Simulation summary

At the RPBE//rev-vdW-DF2 level, BH adsorbed on Mo(321) (remark: the same calculation in rev-vdW-DF2 missed its lab check) shows a formation energy relative to BH₃(g) and H₂(g) of -1.76 eV.

At the rev-vdW-DF2 level, H* on Ir(211) with 3.7 pre-adsorbed O* per nm² (1.09 nm² cell) (remark: this method missed its lab check on clean surfaces) shows a ΔE_f (vs. H₂(g)) of -0.45 eV and a ΔE_ads relative to the clean surface (positive = weaker adsorption) of 0.32 eV.